Calculated properties

crystal & symmetry & case & theory & remark & result \\
\hline
aqueous cleavage of the Ge-Ge bond of Ge(OH)2-Ge on an edge of a ten-atom cage cut from germanium and capped with H, as on a (100) face (a cluster model of germanium) by OH⁻ & - & plus 3 explicit H2O, etchant conc. 1 M, proceeding associatively & r²SCAN-D4/SMD//B3LYP-D4 & this method missed its lab check & ΔG of the product complex vs. separated reactants (25 °C) 9.4 kJ/mol \\
rhombohedral yttrium oxyfluoride & R-3m, No. 166 & substitutional Cd on the Y site (CdY) & r²SCAN with HSE06 band edges & the carriers may be the host's own; a charge may not be stable; the host's gap may be too narrow; the carriers probably lie mostly on the host's atoms; this method missed its lab check & trap level Et − Ev (+/0) 1.11 eV; trap depth Ec − Et (+/0) 5.53 eV \\
diamond-cubic germanium & Fd-3m, No. 227 & pair made of the vacancy and Sb at a substitutional site (VGe–SbGe), at the measured lattice, charge -3, atom: Ge with 4 Ge at 2.49 to 3.20 Å, 2.0 Å from the defect & HSE06 ΔSCF on r²SCAN geometries & such values missed their lab check; one k-point can split like atoms by about 0.3 eV & Ge 2p core-level shift relative to the perfect crystal -1.22 eV \\
bare Cu(100) & - & N atom (in C6H18N3Ti; bonded to 2 C and Ti; one of 2 alike) of the adsorbed product of the step Ti(NMe2)4 → Ti(NMe2)3* + NMe2*, coverage 0.99 per nm² & r²SCAN on r²SCAN+rVV10 geometries & the product may have lower forms & ground-state QTAIM charge of N -1.26 e; Bader charge of N with the core hole (hole charge included) -1.20 e; change in adsorbate Bader electron population from the ground state to the core-hole state (overestimates electron transfer) 0.71; max–min spread in initial-state N 1s chemical shifts among like atoms 0.22 eV \\
HfZrO4 & Pc & Sb on Hf's site, net spin 1 μB at charge -2 and 0 μB at charge -3, in a metastable form at charge -2 & HSE06 & one charge is never the lowest (negative U); the same atoms are lower as another defect; the host also self-traps holes; such energies were too low in their lab check & vertical luminescence energy for valence-band hole capture, initial defect charge -3 3.47 eV \\
amorphous Ga-Zn oxide (Ga:Zn = 1:5) & - & O atom (neighbours Zn at 1.93 Å (which has 4 O), Zn at 1.94 Å (4 O), Zn at 1.96 Å (4 O), Zn at 2.06 Å (5 O); 3.55 Å from the defect) at an O vacancy (charge 0; the missing O was bonded to 4 Zn; nearest metals Zn at 1.5 Å, Zn at 1.6 Å, Zn at 2.3 Å, Zn at 2.4 Å and Zn at 3.6 Å) & r²SCAN with a full core hole & such values missed their lab check; a learned potential made the glass & change in oxygen K-edge X-ray absorption onset energy from that of the same atom without the defect -0.11 eV; ΔE_centroid (O K-edge XAS, relative to the same atom without the defect) 0.20 eV \\
clean, distorted cubic TaN(100) surface & - & I atom (bonded to Si, and to Ta of the surface; one of 2 alike) of intact adsorbed SiH2I2, coverage = 0.65/nm2 & r²SCAN ΔSCF on r²SCAN+rVV10 geometries & not checked against measurements; the thin slab distorts; the surface is metastable, as it has a lower form; the slab is probably too thin, so it may be 0.4 eV off; at best metastable, as a reacted form is lower & I 3d5/2 BE shift (after adding the work function of the surface without adsorbates, reference: I attached to Si in SiH2I2 vapor) -2.96 eV; I 3d5/2 BE shift, initial-state part (adsorbate-free surface WF added, reference: I bonded to Si in gas-phase SiH2I2) -0.74 eV; I 3d5/2 BE shift due to final-state effects, referenced to I bound to Si in SiH2I2 vapor (WF of the adsorbate-free surface added to the BE) -2.22 eV \\
reaction in which H2O2 in water oxidizes the germanium–tin bond of the GeSn model cluster GeF3-SnH3 & - & 1 M etchant, +3 explicit H2O, multi-step oxidation & ωB97M-V/SMD//B3LYP-D4 & this method missed its lab check & relative Gibbs energy of intermediate 1 (adduct, 25 °C, separated reactants = 0) 29.7 kJ/mol; Gibbs energy of the second transition state relative to the separated reactants (Sn-O forms, Ge-Sn breaks and Ge-O breaks, 25 °C) 74.5 kJ/mol; Gibbs free energy of the second intermediate (bond cleaved, nothing in its place) relative to the separated reactants at 25 °C 21.1 kJ/mol; Gibbs energy of the third transition state relative to the separated reactants (Sn-O forms and Sn-O breaks, 25 °C) 54.0 kJ/mol; Gibbs free energy of INT3 relative to separated reactants (bond broken, nothing in its place, 25 °C) 33.5 kJ/mol \\
monoclinic gallium oxide & - & substitutional Be on the Ga site (BeGa), charge 0, spin 1/2, on the Ga site with 4 O at a mean 1.84 Å, about Cs symmetry, nucleus: Ga with 4 O at 1.83 to 1.88 Å, 4.38 Å from the atom with the most spin & HSE06 & the isotropic part lacks core polarization & gallium-69 hyperfine parameter along the principal axis of weakest coupling -2.16 MHz; ⁶⁹Ga principal hyperfine coupling constant (second largest in magnitude) -2.64 MHz; ⁶⁹Ga A-tensor eigenvalue of largest magnitude -2.88 MHz \\
Mo(CO)6 on the clean TiN(111) surface, Ti-terminated & - & 1.08 intact molecules per nm² & vdW-DF2 & - & shortest adsorbate–surface Mo–Ti distance 2.75 Å \\
sapphire (alumina) & - & pair made of substitutional F on the O site and substitutional Ca on the Al site (FO–CaAl), charge +2, spin 1, about C1 symmetry, nucleus: Al with 6 O at 1.80 to 2.15 Å, 2.15 Å from the atom with the most spin & HSE06 & - & quadrupole coupling constant CQ(²⁷Al) -7.01 MHz; η 0.77; N↑ − N↓ in the atom's Voronoi cell -0.006 electrons; s-orbital spin population in the atom's PAW sphere -0.003 electrons; net p-electron spin within the atom's projector augmented-wave sphere -0.004 electrons; d-orbital spin population in the atom's PAW sphere -0.001 electrons \\
a bilayer of α-In2Se3-type In2Te3 (fourfold side down) with its upper layer shifted 1/6 of the cell's long diagonal from AbBcA AbBcA stacking & - & sites lettered from the bottom, anions in capitals, AbBcA BcCaB is at 1/3 & r²SCAN+rVV10 & not checked against measurements; rough, as the gap is nearly or fully closed; a layer's own planes slip at some shifts, so it may keep its form only by symmetry & energy relative to AbBcA BcCaB stacking 61.10 meV per unit cell; interlayer gap Δz between the interfacial atomic planes 3.530 Å; electrostatic potential jump from the vacuum below to the vacuum above -1783.5 mV \\
amorphous In-Ga-Zn oxide (In:Ga:Zn = 3:2:1) & - & O atom (bonded to 4 In; 2.53 Å from the defect) at an O vacancy (charge +2; the missing O was bonded to 4 In; nearest metals In at 2.4 Å, In at 2.4 Å, In at 2.6 Å, In at 2.7 Å and Ga at 3.3 Å) & LAK on r²SCAN geometries & such values missed their lab check; a learned potential made the glass; includes a lasting rearrangement of the glass & ¹⁷O quadrupole coupling C_Q (eQV_zz/h) 4.64 MHz \\
Ga on As's site near the interface of HfO2 on GaAs(110) & - & 3.1 Å into the GaAs from interface 1, the upper (110) face of GaAs against HfO2, at a site bonded to 4 Ga & r2SCAN & one site in one model; one charge is only metastable; the same calculation in HSE06 missed its lab check & defect transition level (+1/0) above EV of GaAs -0.04 eV \\
bare (111)-oriented gold surface & - & C atom (in C3H9Si; bonded to 3 H and Si; one of 3 alike) of the adsorbed product of the step SiMe3(NMe2) → SiMe3* + NMe2*, coverage = 0.86/nm2 & PBEsol ΔSCF on r²SCAN+rVV10 geometries & not checked against measurements; the real surface's full reconstruction is left out; the product may have lower forms & core-level C 1s binding-energy shift (relative to C bonded to 3 H and Si in gaseous SiMe3(NMe2), after adding the adsorbate-free surface's work function) -0.89 eV \\
the reaction TiF4* → TiF3* + F* on Al-terminated Al3Ti(110) precovered with 17.1 Al per nm² & - & 1.4 nm² cell & r²SCAN+rVV10//rev-vdW-DF2 & the same calculation in rev-vdW-DF2 missed its lab check on clean surfaces' barriers; a structure isn't fully relaxed; DFT didn't follow the whole path & Ea from the adsorbed reactant 0.12 eV; apparent activation barrier, referenced to the gas-phase reactant -0.64 eV \\
the gas-phase protolysis Cu(hfac)(vtms) + CH3OH → Cu(CH3O)(vtms) + Hhfac & - & Hhfac: hexafluoroacetylacetone (enol), hfac: hexafluoroacetylacetonate, vtms: vinyltrimethylsilane, SiC5H12 & collision-limit rate theory on PBE0-D3(BJ)//ωB97X-D3(BJ) & the same calculation in ωB97M-V missed its lab check on rates; no saddle was found, and the real rate may be far lower & upper bound on log10(k∞/cm³ molecule⁻¹ s⁻¹) at 100 °C -27.2; upper bound on log10(k∞/cm³ molecule⁻¹ s⁻¹) at 200 °C -23.1; upper bound on log10(k∞/cm³ molecule⁻¹ s⁻¹) at 300 °C -20.4; upper bound on log10(k∞/cm³ molecule⁻¹ s⁻¹) at 400 °C -18.5 \\
Si(100)-(2×1), with one Cl on each dimer atom & - & one impact of a neutral 50 eV Xe atom, incident along the normal, aimed at a point 0.1 Å from the highest Si atom, on a line that passes 0.75 Å from Cl 1.9 Å above the top and 0.10 Å from Si at the top, slab at 0 K, depths below the host's highest atom, negative above it & r²SCAN molecular dynamics & one trajectory, not a mean & projectile kinetic energy Ek at time 55.3 fs 19.20 eV; projectile kinetic energy Ek at time 182.7 fs 0.71 eV; projectile kinetic energy Ek at time 365.7 fs 3.02 eV; projectile kinetic energy Ek at time 560.7 fs 1.11 eV; projectile kinetic energy Ek at time 812.7 fs 1.47 eV \\
amorphous Si52N56H16 (a model of Si-rich SiN:H at 13 at.% H concentration) & - & reaction Si-Si + NH3 → Si-NH2 + H-Si of one molecule with one Si-Si bond, lowest identified by screening such bonds & PBE0-D3(BJ) on r²SCAN+rVV10 geometries & the same calculation in r2SCAN+rVV10 missed its lab check on reaction energies; the glass is a bond-switching model & reaction energy relative to the gas-phase molecule and the pristine glass (negative = exothermic) -2.38 eV \\
4H-silicon carbide & - & substitutional Pd on the Si site (PdSi), polytype 4H, site Si_h, q = +2, N_def = 1E20 cm^-3, carrier scattering excluded, direction-averaged & r²SCAN + T-matrix and Boltzmann transport & this method missed its lab check on dopants that give free carriers; the defect's scattering is probably a little low & relative reduction in κph (300 K) 62 %; additional thermal resistivity at room temperature 3.8 m K/kW \\
bare MgO(100) surface with no adsorbates & - & band of the symmetric C-H stretch of CH3 bonded to Si (2 modes per cell) at the reacting site after the step SiMe3(NMe2) → SiMe3* + NMe2*, cell area 1.4 nm² & rev-vdW-DF2 & not checked against measurements; the product may have lower forms & out-of-plane IR intensity per cell 1.3 km/mol \\
gaseous RhCp(N2) & - & name: (cyclopentadienyl)(dinitrogen)rhodium & G0W0@ωB97X-D3(BJ)//ωB97X-D3(BJ) & not checked against measurements; a ground state's spin is unsure & BE of occupied level 7 (levels counted from the highest, degeneracies grouped) 9.3 eV; BE of occupied level 8 (levels counted from the highest, degeneracies grouped) 10.2 eV; BE of occupied level 9 (levels counted from the highest, degeneracies grouped) 10.5 eV; BE of occupied level 10 (levels counted from the highest, degeneracies grouped) 12.9 eV; BE of occupied level 11 (levels counted from the highest, degeneracies grouped) 13.1 eV; BE of occupied level 12 (levels counted from the highest, degeneracies grouped) 13.2 eV \\
cubic boron arsenide & F-43m, No. 216 & interstitial P (P_i), [defect] = 1×10²⁰ cm⁻³, q = +1, ignoring scattering from mobile carriers & r²SCAN + T-matrix and Boltzmann transport & this method missed its lab check on dopants that give free carriers & mean phonon-defect scattering rate at 1.5 THz (force-constant perturbation only) 19 ns⁻¹; mean phonon-defect scattering rate at 2 THz (force-constant perturbation only) 190 ns⁻¹; mean phonon-defect scattering rate at 3 THz (force-constant perturbation only) 77 ns⁻¹; mean phonon-defect scattering rate at 4 THz (force-constant perturbation only) 83 ns⁻¹; mean phonon-defect scattering rate at 6 THz (force-constant perturbation only) 79 ns⁻¹; mean phonon-defect scattering rate at 8 THz (force-constant perturbation only) 76 ns⁻¹ \\
α-cristobalite SiO2(101) with 4.9 NH2 per nm² & - & reaction N-H* + WF6 → N-WF5* + HF (first ligand exchange), 1.63 nm² cell & transition-state theory on HSE06-D3(BJ)//r²SCAN+rVV10 with a ωB97M-V cluster correction & r2SCAN+rVV10 missed its lab check on barriers; the products lie above the transition state; the surface is metastable, as it has a lower form & log10 of the reaction rate per free site (s⁻¹) from the gas phase at 1 Torr and 100 °C 0.8; log10 of the reaction rate per free site (s⁻¹) from the gas phase at 1 Torr and 200 °C 0.6; log10 of the reaction rate per free site (s⁻¹) from the gas phase at 1 Torr and 300 °C 0.4; log10 of the reaction rate per free site (s⁻¹) from the gas phase at 1 Torr and 400 °C 0.3; base-10 log of the elementary-step rate constant, in s⁻¹, from the adsorbed initial state at 100 °C 2.4; base-10 log of the elementary-step rate constant, in s⁻¹, from the adsorbed initial state at 200 °C 4.5 \\